Crystal & Symmetry & Functional & Result \\
\hline
AgSc3C & Pm-3m, cubic & r²SCAN & interband ε2 (3 eV) 12; interband ε2 (5 eV) 7.3 \\
CuRb3F5 & P4/mbm, tetragonal & r2SCAN+U & theoretical band gap 3.2 eV \\
Sn2CuBa & Cmcm, orthorhombic & r²SCAN & resistivity times mean free path along worst axis 42.9 ×10⁻¹⁶ Ω m² \\
K4Sc3GaO8 & R-3m & r²SCAN & hole mass (in the ab plane) 1.5 m_e; hole mass (along c) 7.3 m_e \\
BaGdCuSe2S & Cmcm & HSE06 & theoretical least direct gap 2.22 eV \\
Y3Pt2Al3 & Pnma & r²SCAN & mean Bader basin volume (Y) 16.7 Å³; mean Bader basin volume (Pt) 36.2 Å³; mean Bader basin volume (Al) 16.0 Å³ \\
SmYbSe3 & Cmcm & r2SCAN+rVV10 & mean Bader charge (Sm) 1.87 e; mean Bader charge (Yb) 1.74 e; mean Bader charge (Se) -1.20 e \\
NiMnSe4 & P2/m & r2SCAN+rVV10 & elastic constant (C46) -8.1 GPa \\
C17H12N2O4 & P-1 & r2SCAN+rVV10 shifted to the HSE06 gap & refractive index at long wavelengths 1.84; electronic permittivity 3.37; refractive index at 589 nm 1.91; birefringence at long wavelengths 0.482; birefringence at 589 nm 0.579; Abbe number 13 \\
C14H20ClN & P21 & r2SCAN+rVV10 & electrons per atom (filled shells, Cl 3p) 5.7; band centre from the valence band top (filled shells, Cl 3p) -0.42 eV \\
ordered Cs0.5Rb1.5HgSn & Pm, monoclinic & r²SCAN & energy above hull 2 meV/atom; cohesive energy 1.62 eV/atom; density 4.95 g/cm³; formation energy with spin-orbit coupling -0.347 eV/atom \\
ZnPd3Ba2Sb4 & P-4m2, tetragonal & r2SCAN+rVV10 & absorption of a small sphere in water (400 to 700 nm) 19 μm²/μm³; absorption of a small sphere in water (700 to 1350 nm) 10 μm²/μm³ \\